First-principles data

crystal  case  theory  remark  stacking energy relative to AbBcBbA BaAcAaB [meV per unit cell]  interlayer separation measured between the facing planes of atoms [angstrom]  dipole potential step (upper vacuum relative to lower vacuum) [mV]  rigid-layer shear (C) mode frequency [1/cm]  interlayer breathing mode frequency in the rigid-layer approximation [1/cm]  sheet density of electrons donated by the lower layer to the upper layer [×10¹² cm⁻²]
bilayer of MoSiGeN4 (N-Si-N-Mo-N-Ge-N from the bottom) on WSi2N4 in AbBcBbA CbBaBbC stacking  stacking listed bottom to top, anions in uppercase, layers strained to a common in-plane lattice constant  r²SCAN+rVV10  not checked against measurements  44.42  3.128  -577.4  8.5  27.4  0.03